Calculated properties

K$_3$Ta$_2$NbO$_9$ [P4/mmm, No. 123], neutral Nb$_{Ta}$, 30-atom simulation cell by HSE06@PBE → calculated widest band gap in the vicinity of the Fermi level 3.525 eV, calculated ε(lowest unoccupied) − ε(highest occupied) 3.525 eV
Ru$_4$AlGe$_3$ [Im-3m, No. 229] by PET-OMAD-S (machine-learned potential) → ΔE$_f$ -0.44 eV/atom
Mg$_3$ZnGe$_2$O$_8$ [P-3m1, No. 164] by HSE06@PBE → calculated E$_{gap}$ 4.75 eV
YAl$_3$N$_4$ [Cm, No. 8] by vdW-DF-C09 → ΔE$_f$ -1.58 eV/atom
SnGe$_2$Te$_3$ [Cm, No. 8], (010)-oriented surface, 8.5 Å thick by DFT (PBE) → EA 3.96 eV
LaSiGeTaO8 [I-4m2], (100) surface, 6.9 Å film by DFT (r2SCAN) → surface energy per unit area 0.72 J/m^2
Al$_2$GaP$_2$As [P3m1, No. 156], (11-20)-oriented surface, 5.9 Å thick by PBE+D3(BJ) → valence band maximum below the vacuum level 5.55 eV
SrCu$_2$As$_2$ [I4/mmm, No. 139], Li$_{Cu}$, on 1 of 10 sublattice sites by DFT (PBEsol) → near-Fermi-level density of states (DOS, window half-width ≈ 0.4 eV) 0.346 states/eV per atom